HSE06 run on C3H5KN4O3S [P21/c] finished: calculated monolayer energy gap = 6.06 eV